{"formula": "cristobalite-like GeSe2", "sg": "I-42d, No. 122", "case": "Re on the Ge site (ReGe), 1/10 substitution", "xc": "hybrid DFT (HSE06)", "theoretical gap between filled and empty levels [eV]": 1.214, "net spin moment of the cell [μB]": 1, "largest spin moment on one atom [μB]": 0.672}
{"formula": "CsBiO2", "sg": "C2/c", "case": "neutral Cu interstitial, 32-atom cell", "xc": "SOGGA11", "theoretical gap between filled and empty levels [eV]": 0.233}
{"formula": "Ta3Al2C", "sg": "P4_132, No. 213", "case": "Cl on the C site (ClC), 1/4 substitution", "xc": "hybrid DFT (HSE06)", "theoretical gap between filled and empty levels [eV]": 0.000}
{"formula": "In2Sb2S3Te3", "sg": "R3m, No. 160", "case": "Zn on the In site (ZnIn) (next to 6 S), x_Zn = 25%", "xc": "rVV10", "theoretical gap between filled and empty levels [eV]": 0.000}
{"formula": "Sn3Ge2Si7", "sg": "P3m1, No. 156", "xc": "DFT (LDA)", "theoretical gap between filled and empty levels [eV]": 0.114}
{"formula": "γ-H4NI", "case": "S on the I site (SI), 1/8 substitution", "xc": "HSE06+D3", "theoretical gap between filled and empty levels [eV]": 2.310, "net spin moment of the cell [μB]": 1, "largest spin moment on one atom [μB]": 0.498}
{"formula": "Nb2O5", "sg": "C2/m", "case": "Co substituting for Nb, 12.5% Co", "xc": "hybrid DFT (HSE06)", "theoretical gap between filled and empty levels [eV]": 1.751, "net spin moment of the cell [μB]": 4, "largest spin moment on one atom [μB]": 2.587}
{"formula": "MgV2O5", "sg": "Cmcm, No. 63", "case": "Cd on the vanadium site (Cd(V)), x_Cd = 8.33%", "xc": "hybrid DFT (HSE06)", "theoretical gap between filled and empty levels [eV]": 1.128, "net spin moment of the cell [μB]": 9, "largest spin moment on one atom [μB]": 1.024}
{"formula": "CrAs2", "sg": "Pnn2, No. 34", "xc": "hybrid DFT (HSE06)", "theoretical gap between filled and empty levels [eV]": 0.124, "largest spin moment on one atom [μB]": 2.741}
{"formula": "In3Ga4P7", "sg": "R3m", "case": "Si substituting for P (site 4 of 7), 14.3% Si", "xc": "DFT (LDA)", "theoretical gap between filled and empty levels [eV]": 0.000}
{"formula": "chalcopyrite ZnGeAs2", "sg": "I-42d, No. 122", "case": "Au on the Ge site (AuGe), 1/8 substitution", "xc": "DFT (PBEsol)", "theoretical gap between filled and empty levels [eV]": 0.000}
{"formula": "SnSi2", "sg": "P2/m, No. 10", "case": "As on the Si site (AsSi) (site 2 of 4), 1/16 substitution", "xc": "hybrid DFT (HSE06)", "theoretical gap between filled and empty levels [eV]": 0.000}
{"formula": "CdHg3Zn2Te6", "sg": "Pm, No. 6", "case": "neutral Hg self-interstitial (Hg(i)), calculated in a cell of 24 atoms", "xc": "DFT (PBEsol)", "theoretical gap between filled and empty levels [eV]": 0.000}
{"formula": "Si13C", "sg": "Imm2", "case": "neutral Si vacancy (site 3 of 7), 28-atom cell", "xc": "hybrid DFT (HSE06)", "remark": "doubtful: the moment doesn't fit the electron count, so bands are partly filled on this k-mesh", "theoretical gap between filled and empty levels [eV]": 0.000, "net spin moment of the cell [μB]": 1, "largest spin moment on one atom [μB]": 0.324}
{"formula": "Ti3InN", "sg": "Pm-3m", "case": "O substituting for N, 1 in 8", "xc": "PBEsol+U", "theoretical gap between filled and empty levels [eV]": 0.000}
{"formula": "CdMnBr4", "sg": "R-3m, No. 166", "case": "Fe on the Mn site (FeMn), 1/4 substitution", "xc": "hybrid DFT (HSE06)", "theoretical gap between filled and empty levels [eV]": 2.168, "net spin moment of the cell [μB]": 19, "largest spin moment on one atom [μB]": 4.573}